Simulation summary

According to DFT-HSE06, YAuPb (P63/mmc) has a formation energy from the elements of -0.63 eV atom⁻¹.